Calculated properties

We ran HSE06 on r²SCAN geometries on an O atom (bonded to 2 In and 1 Zn; 3.62 Å from the defect) at interstitial H (charge -1; as a hydroxyl; nearest metals Zn at 2.3 Å, In at 2.6 Å, In at 2.7 Å, In at 2.8 Å and Ga at 2.9 Å) in InGaZnO4 (amorphous, low density, 4.75 g/cm³) (remark: such values missed their lab check; a learned potential made the glass; metals trap two of the electrons, and in HSE06 such forms are almost never as stable as charge +1; includes a lasting rearrangement of the glass) and found that its C_Q(¹⁷O) is 4.83 MHz.
We ran LAK on r²SCAN geometries on an O atom (bonded to 1 In, 1 Ga and 1 Zn; 2.69 Å from the defect) at interstitial H (charge -1; as H on metal; nearest metals Zn at 1.7 Å, In at 2.0 Å, Ga at 2.7 Å, In at 3.2 Å and In at 3.3 Å) in In-Ga-Zn oxide (amorphous, 2:1:1 metal atomic ratio) (remark: such values missed their lab check; a learned potential made the glass; usually not the lowest form at this charge) and found that its C_Q(¹⁷O) is 5.49 MHz.
When an O atom (bonded to 2 Ga and 2 Zn; 3.89 Å from the defect) at an O vacancy (charge +2; the missing O was bonded to 2 Ga and 2 Zn; nearest metals Ga at 1.8 Å, Zn at 2.3 Å, Zn at 2.6 Å, Ga at 2.6 Å and Zn at 3.0 Å) in amorphous Ga-Zn oxide (Ga:Zn = 2:1) is calculated with LAK on r²SCAN geometries (remark: such values missed their lab check; a learned potential made the glass; includes a lasting rearrangement of the glass; the sign means little, as η is near 1), the C_Q(¹⁷O) is -2.40 MHz.
When an O atom (bonded to 2 In and 1 Zn; 3.99 Å from the defect) at an O vacancy (charge +2; the missing O was bonded to 2 In and 1 Zn; nearest metals In at 2.0 Å, In at 2.1 Å, Zn at 2.8 Å, Zn at 3.3 Å and Zn at 3.5 Å) in a-InZnO (In:Zn = 1:1) is calculated with HSE06 on r²SCAN geometries (remark: such values missed their lab check; a learned potential made the glass), the C_Q(¹⁷O) is 5.21 MHz.